Computed values

crystal, symmetry, functional, result, experiment
Cu2TiAl, Fm-3m, r2SCAN, crystal density 6.27 g/cm³; E_hull (compound itself excluded from the hull) -21 meV/atom; E_coh 4.35 eV per atom; total DOS at the Fermi energy 0.40 per eV per atom, -
LiSr2Ni16, R3m, r2SCAN, crystal density 7.61 g/cm³; E_hull (compound itself excluded from the hull) 25 meV/atom; E_coh 4.18 eV per atom; total DOS at the Fermi energy 0.90 per eV per atom, -
L12 yttrium trialuminide, -, r2SCAN, crystal density 3.69 g/cm³; E_hull (compound itself excluded from the hull) 29 meV/atom; E_coh 4.16 eV per atom; total DOS at the Fermi energy 0.27 per eV per atom, "YAl3 (hexagonal, high-temperature): density = 3.6 g/cm³"
orthorhombic Li2SiS3, "Cmc2_1, no. 36", r2SCAN, crystal density 1.95 g/cm³; E_hull (compound itself excluded from the hull) -9 meV/atom; E_coh 3.99 eV per atom, "density = 1.97 g/cm³ (equilibrium orthorhombic, calculated from lattice parameters)"
triclinic KOs2O6, "P-1, no. 2", r2SCAN, crystal density 7.70 g/cm³; E_hull (compound itself excluded from the hull) -23 meV/atom; E_coh 5.13 eV per atom; total DOS at the Fermi energy 0.28 per eV per atom, -
orthorhombic TiTaSi, "Fmmm, no. 69", r2SCAN, crystal density 9.04 g/cm³; E_hull (compound itself excluded from the hull) -11 meV/atom; E_coh 6.46 eV per atom; total DOS at the Fermi energy 0.59 per eV per atom, -
NiGeTeO6, P-31c, r2SCAN+U, crystal density 6.19 g/cm³; E_hull (compound itself excluded from the hull) 18 meV/atom, -
tetragonal Ba2TaO4, "I4/mmm, no. 139", r2SCAN, crystal density 7.70 g/cm³; E_coh 6.39 eV per atom; total DOS at the Fermi energy 0.29 per eV per atom, -
orthorhombic silicon monoselenide, "Pnma, no. 62", r2SCAN+rVV10, crystal density 4.06 g/cm³; E_hull (compound itself excluded from the hull) 404 meV/atom; E_coh 3.73 eV per atom, -
hexagonal Hf5Sn4, "P6_3/mcm, no. 193", r2SCAN, crystal density 11.69 g/cm³; E_hull (compound itself excluded from the hull) -31 meV/atom; E_coh 5.42 eV per atom; total DOS at the Fermi energy 0.41 per eV per atom, -
monoclinic LaMg6Ge2, "C2/m, no. 12", r2SCAN, crystal density 3.52 g/cm³; E_hull (compound itself excluded from the hull) 111 meV/atom; E_coh 2.70 eV per atom; total DOS at the Fermi energy 0.35 per eV per atom, -
rhombohedral Zr2B, "R-3m, no. 166", r2SCAN, crystal density 6.28 g/cm³; E_hull (compound itself excluded from the hull) 32 meV/atom; E_coh 6.36 eV per atom; total DOS at the Fermi energy 0.53 per eV per atom, -
Ca4N2S, Cmcm, r2SCAN+rVV10, crystal density 2.80 g/cm³; E_hull (compound itself excluded from the hull) 12 meV/atom; E_coh 4.49 eV per atom, -
monoclinic Zr4Zn2In5, "P2/m, no. 10", r2SCAN, crystal density 7.74 g/cm³; E_hull (compound itself excluded from the hull) 13 meV/atom; E_coh 3.82 eV per atom; total DOS at the Fermi energy 0.28 per eV per atom, -
tetragonal Ti3Ge2, "P4/mbm, no. 127", r2SCAN, crystal density 6.00 g/cm³; E_hull (compound itself excluded from the hull) 45 meV/atom; E_coh 5.06 eV per atom; total DOS at the Fermi energy 0.66 per eV per atom, -
orthorhombic ZrPdAu2, "Pmmn, no. 59", r2SCAN, crystal density 14.04 g/cm³; E_hull (compound itself excluded from the hull) -17 meV/atom; E_coh 4.82 eV per atom; total DOS at the Fermi energy 0.43 per eV per atom, -